Simulation summary

formula  system  theory  remark  difference in gas-referenced transition-state energy between the covered and clean surfaces (covered − clean) [eV]
the reaction SiBr* → Br* + Si* on Mo(110) precovered with 14.3 Si per nm²  1.12 nm² cell  r2SCAN+rVV10//rev-vdW-DF2  the same calculation in rev-vdW-DF2 missed its lab check on clean surfaces' barriers; the surface itself rearranges; a lower path, on which other bonds change too, may exist; the clean surface's value is doubtful  1.93